DFT results

Cl₆TlU [C2/m, no. 12] | r²SCAN+rVV10 | thallium 6s occupation number per atom: 2.0 | band center ε_6s − E_VBM of occupied Tl states: -3.64 eV | thallium 6p occupation number per atom: 0.6 | uranium 6d occupation number per atom: 2.5 | uranium 5f occupation number per atom: 2.7 | band center ε_5f − E_VBM of occupied U states: -1.26 eV
trimethylamine borane (C₃H₁₂BN) [P2₁/c, no. 14] | r²SCAN+rVV10 | nitrogen 2p occupation number per atom: 4.0 | band center ε_2p − E_VBM of occupied N states: -5.47 eV
CoFeRuV [Pmmm, no. 47] | r²SCAN | vanadium 3d occupation number per atom: 3.9 | band center ε_3d − E_F of occupied V states: -2.55 eV | iron 3d occupation number per atom: 6.5 | band center ε_3d − E_F of occupied Fe states: -3.73 eV | cobalt 3d occupation number per atom: 7.7 | band center ε_3d − E_F of occupied Co states: -2.82 eV
Ni₂SnY₂ [Immm, no. 71] | r²SCAN | yttrium 4d occupation number per atom: 2.1 | band center ε_4d − E_F of occupied Y states: -2.30 eV | nickel 3d occupation number per atom: 8.9 | band center ε_3d − E_F of occupied Ni states: -1.88 eV | tin 5s occupation number per atom: 1.3 | band center ε_5s − E_F of occupied Sn states: -8.13 eV
Hf4GaN2 [Cmcm] | r²SCAN | hafnium 5d occupation number per atom: 2.8 | band center ε_5d − E_F of occupied Hf states: -3.05 eV | gallium 4s occupation number per atom: 1.1 | band center ε_4s − E_F of occupied Ga states: -7.44 eV | gallium 4p occupation number per atom: 2.5 | band center ε_4p − E_F of occupied Ga states: -2.89 eV
C16H17NO5 [P-1] | r²SCAN+rVV10 | nitrogen 2p occupation number per atom: 3.9 | band center ε_2p − E_VBM of occupied N states: -7.88 eV
GeHf₄Sb₇ [Pm, no. 6] | r²SCAN | antimony 5s occupation number per atom: 1.6 | band center ε_5s − E_F of occupied Sb states: -9.63 eV | antimony 5p occupation number per atom: 3.4 | band center ε_5p − E_F of occupied Sb states: -3.32 eV
As₄Ni₄Zr₃ [I4̄2m, no. 121] | r²SCAN | arsenic 4p occupation number per atom: 3.9 | band center ε_4p − E_VBM of occupied As states: -3.48 eV
Se₃TiZr [C2/m, no. 12] | r²SCAN | zirconium 4d occupation number per atom: 2.9 | titanium 3d occupation number per atom: 2.8 | band center ε_3d − E_F of occupied Ti states: -2.40 eV | selenium 4p occupation number per atom: 4.6 | band center ε_4p − E_F of occupied Se states: -3.94 eV
CoPd3Ge4 [Pm] | r²SCAN | palladium 4d occupation number per atom: 9.2 | band center ε_4d − E_F of occupied Pd states: -4.04 eV | cobalt 3d occupation number per atom: 8.0 | band center ε_3d − E_F of occupied Co states: -2.05 eV | germanium 4s occupation number per atom: 1.5 | band center ε_4s − E_F of occupied Ge states: -8.99 eV
C₆H₁₆Cu₂N₂O₁₂ [P1̄, no. 2] | r²SCAN+rVV10 | carbon 2p occupation number per atom: 2.2 | band center ε_2p − E_VBM of occupied C states: -6.11 eV | oxygen 2p occupation number per atom: 4.9 | band center ε_2p − E_VBM of occupied O states: -4.18 eV
KScIn2Cl6 [R-3] | r²SCAN+rVV10 | potassium 3p occupation number per atom: 6.0 | band center ε_3p − E_VBM of occupied K states: -12.36 eV | scandium 3d occupation number per atom: 1.5 | indium 5s occupation number per atom: 1.9 | band center ε_5s − E_VBM of occupied In states: -1.73 eV | indium 5p occupation number per atom: 0.8
Ag₁₁AlCa [C2/m, no. 12] | r²SCAN | silver 4d occupation number per atom: 9.9 | band center ε_4d − E_F of occupied Ag states: -4.91 eV | aluminum 3p occupation number per atom: 2.8 | band center ε_3p − E_F of occupied Al states: -3.19 eV
BiCa₂O₆Sb [R3, no. 146] | r²SCAN | antimony 5p occupation number per atom: 1.1 | band center ε_5p − E_VBM of occupied Sb states: -4.70 eV | oxygen 2p occupation number per atom: 5.2 | band center ε_2p − E_VBM of occupied O states: -2.52 eV
GePtS [Pca2₁, no. 29] | r²SCAN | platinum 5d occupation number per atom: 8.7 | band center ε_5d − E_VBM of occupied Pt states: -3.52 eV | germanium 4s occupation number per atom: 1.5 | band center ε_4s − E_VBM of occupied Ge states: -8.22 eV | germanium 4p occupation number per atom: 2.5 | band center ε_4p − E_VBM of occupied Ge states: -3.53 eV
Ba₂S₃SeTi [Immm, no. 71] | r²SCAN+rVV10 | barium 5p occupation number per atom: 6.0 | band center ε_5p − E_F of occupied Ba states: -12.49 eV | titanium 3d occupation number per atom: 2.7 | selenium 4p occupation number per atom: 4.9 | band center ε_4p − E_F of occupied Se states: -2.63 eV | sulfur 3p occupation number per atom: 5.1
H₉RaRe [P6₃/mmc, no. 194] | r²SCAN | rhenium 5d occupation number per atom: 6.0 | band center ε_5d − E_VBM of occupied Re states: -1.56 eV | hydrogen 1s occupation number per atom: 1.2 | band center ε_1s − E_VBM of occupied H states: -1.57 eV
AsBNi₃ [C2/m, no. 12] | r²SCAN | nickel 3d occupation number per atom: 8.8 | band center ε_3d − E_F of occupied Ni states: -2.39 eV | boron 2p occupation number per atom: 2.8 | band center ε_2p − E_F of occupied B states: -5.74 eV | arsenic 4s occupation number per atom: 1.7 | band center ε_4s − E_F of occupied As states: -12.19 eV
CsGdBeF6 [P21/m] | r²SCAN | cesium 5p occupation number per atom: 5.9 | band center ε_5p − E_VBM of occupied Cs states: -4.06 eV | gadolinium 5d occupation number per atom: 0.9 | band center ε_5d − E_VBM of occupied Gd states: -2.28 eV | gadolinium 4f occupation number per atom: 7.0 | band center ε_4f − E_VBM of occupied Gd states: -0.60 eV
AgS₄TlY₂ [Cmcm, no. 63] | r²SCAN | thallium 6s occupation number per atom: 1.9 | band center ε_6s − E_VBM of occupied Tl states: -4.40 eV | thallium 6p occupation number per atom: 0.9 | silver 4d occupation number per atom: 9.7 | band center ε_4d − E_VBM of occupied Ag states: -4.09 eV | yttrium 4d occupation number per atom: 1.7
GaVO3 [Pnma] | r²SCAN+U | gallium 4s occupation number per atom: 0.5 | band center ε_4s − E_VBM of occupied Ga states: -7.63 eV | gallium 4p occupation number per atom: 0.7 | band center ε_4p − E_VBM of occupied Ga states: -5.69 eV | vanadium 3d occupation number per atom: 3.1 | band center ε_3d − E_VBM of occupied V states: -2.28 eV
Au₂Bi₈Rh₃ [Cmmm, no. 65] | r²SCAN+rVV10 | bismuth 6p occupation number per atom: 3.1 | band center ε_6p − E_F of occupied Bi states: -3.40 eV
CoLaO₆RuSr [Pc, no. 7] | r²SCAN+U | ruthenium 4d occupation number per atom: 5.6 | band center ε_4d − E_VBM of occupied Ru states: -4.22 eV | oxygen 2p occupation number per atom: 5.0 | band center ε_2p − E_VBM of occupied O states: -2.92 eV
ZrMn5Ga7 [Imm2] | r²SCAN | gallium 4p occupation number per atom: 2.3 | band center ε_4p − E_F of occupied Ga states: -3.76 eV